Computed values

N(CH3)2(a) + H2O(a) → HN(CH3)2(a) + OH(a) on a W(110) surface
functional: harmonic transition-state theory on rev-vdW-DF2
remark: this method missed its lab check on barriers
log₁₀(k1/s⁻¹), forward step, per site with θ = 1 for each adsorbed reactant, T = 200 °C: 7.9
log₁₀(k1/s⁻¹), forward step, per site with θ = 1 for each adsorbed reactant, T = 300 °C: 8.7
log₁₀(k1/s⁻¹), forward step, per site with θ = 1 for each adsorbed reactant, T = 400 °C: 9.3
log10 of the reverse rate coefficient in s⁻¹ per surface site at 300 °C, for unit coverages of the reacting species: 5.0

bare TiN(100) slab, (benzene)(1,3-cyclohexadiene)ruthenium adsorbed, A = 1.16 nm² per cell
functional: RPBE//r²SCAN+rVV10
remark: not checked against measurements; the adsorbed molecule has a nearly broken bond
non-dissociative adsorption energy (negative if bound): 1.20 eV

inelastic electron–C2F4 collision yielding the cation CF2⁺ and the anion CF2⁻ in the gas phase, parent molecule: tetrafluoroethylene
functional: B2GP-PLYP-D3(BJ)//ωB97X-D3(BJ)
remark: not checked against measurements
minimum energy thermochemically required for the reaction at 0 K: 13.98 eV

additional K atom in porous low-k organosilicate (SiCOH) containing two CH3 groups for every three Si, net charge +1, mean of the cells
functional: DD-PBE0 on r²SCAN geometries
remark: not checked against measurements; the glass is a bond-switching model
Em for migration 10 Å away from the lowest-energy site: 0.44 eV

Ru(0001) (clean surface), isopropanol adsorbed, A = 1.01 nm² per cell
functional: transition-state theory on optB88-vdW//r²SCAN+rVV10
remark: not checked against measurements
molecular desorption activation energy from the local Arrhenius slope at 250 °C: 0.86 eV
log10 of the molecular desorption rate constant in s⁻¹ at 150 °C: 6.3
log10 of the molecular desorption rate constant in s⁻¹ at 250 °C: 8.3
log10 of the molecular desorption rate constant in s⁻¹ at 350 °C: 9.6
log10 of the molecular desorption rate constant in s⁻¹ at 450 °C: 10.6

isolated system of one neutral antimony atom and one neutral platinum atom, most stable electronic state found within the spin-unrestricted approach
functional: scalar-relativistic CCSD(T)
remark: unlike r2SCAN's
number of unpaired electrons (nα − nβ) at r = 1.2 Å: 1

hexagonal GaN, In substitutional on Ga, charge-state-specific ground-state geometry
functional: hybrid DFT (HSE06)
remark: not checked against measurements
minimum principal component of the elastic dipole tensor for q = 0 (positive = expansive): 8.7 eV
second-largest principal component of the elastic dipole tensor for charge state 0 (positive if the defect expands the lattice): 9.2 eV
highest principal component of the elastic dipole tensor, P_max (charge state 0, positive for expansion of the host): 9.2 eV

gas-phase dissociative attachment (e + (CF3)2CHOH → OH⁻ + CF3CHCF3), parent molecule: hexafluoroisopropanol
functional: B2GP-PLYP-D3(BJ)//ωB97X-D3(BJ)
remark: not checked against measurements
minimum energy thermochemically required for the reaction at 0 K: 2.22 eV